DFT results

- a parallel bilayer of BN in Ab Bc stacking, at -2% biaxial strain, sites lettered from the bottom, anions in capitals: rev-vdW-DF2 (remark: not checked against measurements) potential step (top vacuum minus bottom vacuum) 121.1 mV, interlayer shear mode frequency in the rigid-layer approximation 33.9 cm^-1, LB mode frequency (rigid-layer approximation) 86.0 cm^-1, atom-averaged electrostatic potential of the upper layer minus that of the lower layer 117.5 mV